Calculated properties

We ran r²SCAN on intermetallic CaPtAl in Pnma, no. 62 and found that its r2SCAN electron-phonon resistivity at 300 K in the lowest-resistivity direction is 14.34 μΩ-cm. When yttrium platinum phosphide (YPt₈P₂) in C2/m, no. 12 is calculated with r²SCAN, the r2SCAN electron-phonon resistivity at 300 K in the lowest-resistivity direction is 26.85 μΩ-cm.